First-principles data

r²SCAN gives Ba3SrZn2Bi2Sb2 (Pm) a frequency of the lowest Γ-point optical mode (negative values denote imaginary frequencies) of 33.53 cm-1.
r²SCAN predicts that Ga4InAgS4Se4 (P-42m) has a formation energy of -0.7 eV per atom.
r²SCAN+D3(BJ)-ATM predicts that TaHf3N4 (Pmm2) (ε_[100] = +0.75%, uniaxial) has a density of states within about 0.2 eV of the Fermi energy of 0.306 states/eV per atom, an E(ε) − E(0) of 1.025 meV/atom and an axial stress under uniaxial loading (tensile positive) of 3.866 GPa.
LDA+SOC gives ordered AgBTe1.5Se0.5 (C2) (remark: doubtful: it includes the strain energy of another functional's geometry) a formation energy of 0.2 eV per atom.
HSE gives AgHg2GaTe4 (I-42m) (+2.4% biaxial strain in the (001) plane, other dimensions held) a calculated direct gap Eg,dir of 0.389 eV, an E(ε) − E(0) of 10.01 meV/atom and an average of the two in-plane principal stresses (tension taken as positive) of 1.999 GPa.
r²SCAN+rVV10 predicts that GaIr2Mg (P4/mmm) ((100) plane strained biaxially by +1.5%) has a density of states within about 0.2 eV of the Fermi energy of 0.256 states/eV per atom, a Fermi-surface average of vF of 9.404 10⁵ m/s, an E(ε) − E(0) of 7.350 meV/atom and an average of the two in-plane principal stresses (tension taken as positive) of 5.539 GPa.
GGA-PBEsol gives AgBa2P (R3m) (remark: doubtful) a mean electronic dielectric constant ε∞ of 11.10 and a mean long-wavelength refractive index of 3.331.
rev-vdW-DF2 predicts that PbHf3O8 (Immm) ((001) plane strained biaxially by -2%) has an E(ε) − E(0) of 16.84 meV/atom and an average of the two in-plane principal stresses (tension taken as positive) of -10.97 GPa.